DFT results

Pb3Ti2SnO9 (No. 8) / DFT (PBEsol) / formation enthalpy -2.10 eV atom⁻¹
Ni3Ag3Sb2 (No. 99) / DFT (r2SCAN) (remark: doubtful: it includes the strain energy of another functional's geometry) / formation enthalpy 0.10 eV atom⁻¹
Cs2SnCdI6 (No. 83) / DFT (PBE) / formation enthalpy -1.09 eV atom⁻¹
CdHg2Zn3Se6 (No. 8) / SevenNet-l3i5+D3(BJ) (machine-learned potential) / formation enthalpy -0.46 eV atom⁻¹
Pb3Zr2TiO9 (Pm) / SevenNet-0+D3(BJ) (machine-learned potential) / formation enthalpy -2.47 eV atom⁻¹
CuCdZn2O4 (No. 6) / DFT (PBEsol) / formation enthalpy -1.03 eV atom⁻¹
wurtzite GaN (P63mc) / PBE+D3(BJ) / formation enthalpy -0.49 eV atom⁻¹; vs expt.: formation enthalpy -160 kJ/mol
YP (Fm-3m) / AM05 / formation enthalpy -1.69 eV atom⁻¹; vs expt.: formation enthalpy -73.7 kcal/mol, or -1.6 eV/atom (NaCl type)
bismuth manganite (No. 161) / DFT-LDA (remark: doubtful: it includes the strain energy of another functional's geometry) / formation enthalpy -1.61 eV atom⁻¹
ZnSnF6 (Pm) / PBE+D3(BJ) / formation enthalpy -2.27 eV atom⁻¹
SnWO5 (No. 6) / DFT (PBEsol) / formation enthalpy -1.84 eV atom⁻¹
Sc5BN6 (No. 156) / PET-OMAD-S (machine-learned potential) / formation enthalpy -1.44 eV atom⁻¹
HfTiI8 (C2) / DFT-LDA (remark: doubtful: it includes the strain energy of another functional's geometry) / formation enthalpy -1.22 eV atom⁻¹
TiCoNi2Si8 (No. 65) / DFT (r2SCAN) (remark: doubtful: it includes the strain energy of another functional's geometry) / formation enthalpy -0.23 eV atom⁻¹
Hf4SSe7 (No. 8) / rev-vdW-DF2 (remark: doubtful: it includes the strain energy of another functional's geometry) / formation enthalpy -1.43 eV atom⁻¹
CsNaMnF6 (No. 216) / DFT (PBEsol) / formation enthalpy -2.61 eV atom⁻¹